Calculated properties

KRb3Sr4Bi3As (I4mm); r2SCAN+SOC; mixing energy relative to KRb$_3$Sr$_4$Bi$_4$ and KRb$_3$Sr$_4$As$_4$ in the I4mm structure 8.984 meV atom⁻¹